Computed values

Hf4Zr2C5N in Pm
functional: PBE
remark: doubtful: it includes the strain energy of another functional's geometry
enthalpy of mixing ΔH$_{mix}$ from the P2/m end members Hf$_2$ZrN$_3$ and Hf$_2$ZrC$_3$: -39.13 meV per atom